First-principles data

Task: estimate the transition-state theory on r2SCAN+rVV10 result for bis(ethylbenzene)molybdenum adsorbed on a full inhibitor layer of bis(dimethylamino)dimethylsilane (bound by SiMe2(NMe2)2 + H* → SiC4H12N* + C2H7N; 2.1 per nm²), less one molecule per cell, on amorphous SiO₂ with 4.1 OH/nm² (1.45 nm² cell) (remark: not checked against measurements; one patch of a glass that a learned potential made; the reference layer relaxed to a lower form; the slab has a lower form; with estimated vibrations).
Answer: Arrhenius E_a for molecular desorption at 250 °C 0.81 eV, log10(ν_des / s⁻¹) for desorption of the intact molecule at 250 °C 18.4, 150 °C rate constant for desorption as the intact molecule, as log10(k/s⁻¹) 8.8, 250 °C rate constant for desorption as the intact molecule, as log10(k/s⁻¹) 10.7 and 350 °C rate constant for desorption as the intact molecule, as log10(k/s⁻¹) 11.9